Calculated properties

the transition state of the gas-phase abstraction Co(Me-amd)2 + H → Co(CH3NC(CH2)NCH3)(Me-amd) + H2, quintet path; Me-amd: N,N'-dimethylacetamidinate by ωB97X-D3(BJ) => breaking C–H bond length 1.35 Å, Mayer bond order of the scissile carbon–hydrogen bond 0.48, H–H distance of the bond being formed 0.94 Å, Mayer bond order of the forming H-H bond 0.52
a bilayer of SnSSe (S-Sn-Se from the bottom) in AbC AbC stacking, sites lettered from the bottom, anions in capitals by optB86b-vdW (remark: not checked against measurements) => valence-band maximum (VBM) vs. vacuum above the slab -5.951 eV, energy of the conduction band bottom with the top-side vacuum level set to zero -5.255 eV
splitting of surface-bound CHCHCHCHC into surface-bound CHCHCHC and CH on the Si-terminated (210) face of HfSi (b shortest, a longest) by optB88-vdW//rev-vdW-DF2 (remark: the same calculation in rev-vdW-DF2 missed its lab check; the barrier may be too low, as DFT didn't follow the whole path) => forward activation barrier from the adsorbed reactant 1.11 eV
Sc–N bond cleavage in Sc(OH)2(H2O)-NHSc(OH)2(H2O) (a cluster model of ScN) by HF together with H3O⁺ in aqueous solution, 3 further explicit waters, etchant at 1 mol/L, its parts already together, a path on which the metal first binds the new group by ωB97M-V/C-PCM//B3LYP-D4 (remark: this method missed its lab check; includes the metal's uptake of water; the metal may hold too few waters; forms with a further bridge, which can be much lower, were left out) => Gibbs free energy of association of the separated reactants into the reactant complex at 25 °C -205.5 kJ mol⁻¹, ΔG‡(TS1) vs. separated reactants (Sc–F formation, 25 °C) -169.4 kJ mol⁻¹, ΔG(INT) relative to isolated reactants (bond unbroken, new metal-bound group other than H₂O, T = 25 °C) -241.5 kJ mol⁻¹, ΔG_TS2 (Sc-N breaking + H transfer, T = 25 °C, relative to the free reactants) -183.7 kJ mol⁻¹, free energy of the product complex with respect to the isolated reactants at 25 °C -314.4 kJ mol⁻¹
interstitial H near the interface of HfSiO4 on Si(001), 0.2 Å into the amorphous HfSiO4 from interface 1, the upper (001) face of Si against HfSiO4, bonded to 1 Si at charge +1, bonded to 1 Si at charge -1 by HSE06 hybrid DFT (remark: one site in one model) => net spin moment of the cell at charge +1 0.00 Bohr magnetons, d(H–Si), shortest bond of the H atom, q = +1 1.474 Å, net atomic charge on the H atom from IAO population analysis, charge state +1 -0.14 e
non-crystalline InGaZnO4 formed by cooling at 3 kelvin per picosecond, O atom (bonded to 2 In and 1 Ga; 3.58 Å from the defect) at an O vacancy (charge +2; the missing O was bonded to 2 In and 1 Ga; nearest metals In at 2.0 Å, Ga at 2.1 Å, Ga at 2.5 Å, In at 2.7 Å and Ga at 3.3 Å) by r2SCAN meta-GGA (remark: such values missed their lab check; a learned potential made the glass) => ¹⁷O quadrupolar coupling constant C_Q 5.29 MHz, EFG tensor asymmetry 0.15
4H-carborundum, H–O defect pair (H_i–O_C), on the hexagonal site of C, net spin 0 μB at charge +3 and 1 μB at charge +2 by HSE06 hybrid DFT (remark: one charge is never the lowest (negative U); the pair isn't bound at some charges) => configuration coordinate displacement ΔQ for the +3/+2 transition 4.07 amu^½ Å, maximum atomic displacement between charge states +3 and +2 0.84 Å
otherwise clean InN(11-20) surface, reaction H2(g) + C2H5* → H* + C2H6(g) (exchange with a surface group; the molecule's H atom bonds to the surface group's C atom, and the rest of the molecule stays on the surface) at a surface In atom, a neighbouring N bears H, 1.40 nm² cell by rev-vdW-DF2//r2SCAN+rVV10 (remark: not checked against measurements) => E_ads of the unreacted molecule (negative = bound) -0.08 eV, reaction energy after desorption of the gaseous product, relative to the separated reactants -0.18 eV, reaction energy from separated reactants to adsorbed products, before desorption -0.46 eV, desorption energy of the volatile product 0.28 eV